First-principles data

| formula | space group | case | method | remark | ΔE_sub [eV] |
|---|---|---|---|---|---|
| Hf2SnGeO8 | Cmm2, No. 35 | Pb on the Sn site (PbSn), 1 out of 4 | optB88-vdW | doubtful: it includes the strain energy of another functional's geometry | 2.74 |
| CsCuBr3 | C2221, No. 20 | Ag on the Cu site (AgCu), 1 out of 8 | PBEsol | - | 0.06 |